An O atom (bonded to 2 In, 1 Ga and 1 Zn; 3.49 Å from the defect) at interstitial H (charge -1; as H on metal; nearest metals In at 1.9 Å, In at 2.0 Å, Ga at 2.8 Å, Ga at 3.0 Å and In at 3.5 Å) in amorphous mixed oxide of indium, gallium and zinc in the atomic proportions 3:2:1 was studied in r²SCAN (remark: such values missed their lab check; a learned potential made the glass; the structure isn't a minimum in HSE06; usually not the lowest form at this charge), where its quadrupole coupling C_Q of ¹⁷O equals 3.64 MHz and its field-gradient asymmetry η equals 0.11. An O atom (bonded to 3 Ga at 1.87 to 2.01 Å) in amorphous In-Ga-Zn oxide (In:Ga:Zn = 3:1:2) (defect-free, quenched sample 3) was studied in LAK on r2SCAN geometries (remark: such values missed their lab check; a learned potential made the glass), where its quadrupole coupling C_Q of ¹⁷O equals 4.77 MHz. Within HSE06 on r2SCAN geometries, an O atom (neighbours Zn at 2.08 Å (which has 4 O), Ga at 2.13 Å (4 O), In at 2.16 Å (6 O), In at 2.17 Å (5 O); 2.52 Å from the defect) at interstitial H (charge -1; as H on metal; nearest metals Ga at 1.6 Å, Zn at 1.8 Å, Zn at 2.5 Å, Ga at 2.6 Å and Zn at 2.7 Å) in amorphous InGaZnO4 (cooled at 3 K/ps) (remark: such values missed their lab check; a learned potential made the glass; usually not the lowest form at this charge) is found to have a quadrupole coupling C_Q of ¹⁷O of 4.33 MHz and a field-gradient asymmetry η of 0.78. An O atom (bonded to 4 In; 3.53 Å from the defect) at interstitial H (charge +1; as a hydroxyl; nearest metals In at 2.5 Å, In at 2.6 Å, In at 2.8 Å, In at 2.9 Å and In at 2.9 Å) in amorphous mixed oxide of indium, gallium and zinc in the atomic proportions 10:1:1 was studied in r²SCAN (remark: such values missed their lab check; a learned potential made the glass; the structure isn't a minimum in HSE06; includes a lasting rearrangement of the glass; the sign means little, as η is near 1), where its quadrupole coupling C_Q of ¹⁷O equals 2.41 MHz and its field-gradient asymmetry η equals 0.97. An O atom (bonded to 4 Zn; 3.04 Å from the defect) at interstitial H (charge -1; as H on metal; nearest metals Zn at 1.7 Å, Zn at 1.7 Å, Zn at 2.8 Å, Ga at 2.8 Å and Zn at 3.1 Å) in amorphous Ga-Zn-O with Ga:Zn = 1:2 was studied in LAK on r2SCAN geometries (remark: such values missed their lab check; a learned potential made the glass; usually not the lowest form at this charge; the sign means little, as η is near 1), where its quadrupole coupling C_Q of ¹⁷O equals -3.05 MHz. Within LAK on r2SCAN geometries, an O atom (of a hydroxyl; neighbours Zn at 2.02 Å (which has 4 O), Zn at 2.05 Å (4 O), In at 2.30 Å (6 O); H at 0.993 Å; 0.99 Å from the defect) at interstitial H (charge +1; as a hydroxyl; nearest metals Zn at 2.3 Å, Zn at 2.4 Å, In at 2.7 Å, In at 2.8 Å and Ga at 2.9 Å) in amorphous mixed oxide of indium, gallium and zinc in the atomic proportions 4:2:3 (remark: such values missed their lab check; a learned potential made the glass; the structure isn't a minimum in HSE06; includes a lasting rearrangement of the glass) is found to have a quadrupole coupling C_Q of ¹⁷O of -4.10 MHz and a field-gradient asymmetry η of 0.51. Within HSE06 on r2SCAN geometries, an O atom (bonded to 2 In and 2 Ga; 3.54 Å from the defect) at an O vacancy holding one H (charge -1; as H on metal; the missing O was bonded to 3 In and 1 Ga; nearest metals In at 2.0 Å, Ga at 2.1 Å, In at 2.2 Å, In at 2.4 Å and Ga at 3.2 Å) in amorphous In-Ga-O with In:Ga = 1:1 (remark: such values missed their lab check; a learned potential made the glass; it may ionize in a larger cell; metals trap two of the electrons, and in HSE06 such forms are almost never as stable as charge +1) is found to have a quadrupole coupling C_Q of ¹⁷O of 3.66 MHz. An O atom (bonded to 1 In and 3 Ga at 1.90 to 2.50 Å) in amorphous In-Ga-O with In:Ga = 3:1 (defect-free, melt-quenched sample 2) was studied in r2SCAN with semicore states (remark: such values missed their lab check; a learned potential made the glass), where its quadrupole coupling C_Q of ¹⁷O equals 4.49 MHz.